Sn2 Sr1 (Imma, orthorhombic)
functional: linear response in PBEsol
electron-phonon interaction constant λ: 0.75

Mo3 S10 Ti2 (Cm, monoclinic), wavelength: 633, thickness: 10
functional: r2SCAN meta-GGA
a* − b*: -2

Mo3 Ti1 (Fm-3m, cubic)
functional: r2SCAN meta-GGA
cell volume per atom: 15.6 Å^3/atom

InTaOBr4 (C2)
functional: r2SCAN+rVV10 with independent particles and HSE06's gap
IPA optical dielectric constant: 5.95
polarization-dependent absorption edge shift: 0.49 eV
maximum theoretical power conversion efficiency (PCE) of a solar absorber layer 500 nm thick: 16.9 %
abs. coeff. (589 nm): 6.01 per μm

Ca3 Sn4 Te7 (R3, rhombohedral)
functional: r2SCAN+rVV10, averaged at 300 K
average effective mass of holes: 0.31 m_e

P2 Rb2 Ti1 (Ibam, orthorhombic)
functional: r2SCAN meta-GGA
cell volume per atom: 32.0 Å^3/atom

MgIn2Te4 (magnesium indium telluride) (I-4, tetragonal)
functional: r2SCAN meta-GGA
high-frequency dielectric constant ε∞ (r2SCAN): 7.55

Ni2AlSi (P4/mmm)
functional: r2SCAN meta-GGA
cell volume per atom: 11.3 Å^3/atom

Ca1 Ni2 P2 (I4/mmm, tetragonal)
functional: r2SCAN meta-GGA
ρ_calc: 5.17 g/cm3
E_compound − E_competing phases: -43 meV atom⁻¹
cohesive energy of the solid: 4.56 eV atom⁻¹
total DOS at the Fermi energy: 0.41 per eV per atom

Br2 P1 Y2 (P-3m1, trigonal)
functional: r2SCAN+rVV10
cell volume per atom: 27.0 Å^3/atom

Ca1 Li1 N1 (Pnma, orthorhombic)
functional: r2SCAN meta-GGA
total magnetic moment per atom: 0.00 Bohr magnetons per atom

MgSnF6 (magnesium hexafluorostannate) (R-3, rhombohedral)
functional: r2SCAN+rVV10
total magnetic moment per atom: 0.00 Bohr magnetons per atom